At the r2SCAN level, NaZn$_{2}$Al$_{4}$ in Cmmm shows a bulk modulus of 63 GPa. At the HSE06 level, Cu$_{2}$CdSiSeS$_{3}$ in Cm shows a theoretical least direct gap of 2.13 eV and a theoretical band gap with spin-orbit coupling of 2.11 eV. According to r²SCAN with the gap of HSE06, with independent particles, CaPbTi$_{2}$O$_{6}$ in Pmc2$_{1}$ has a film's extinction coefficient k at 633 nm of 0.00 and a film's refractive index n at 633 nm of 2.44. According to r2SCAN, Cd$_{4}$OS$_{3}$ in P$\bar{4}$3m has a volume of 22.8 Å³ per atom.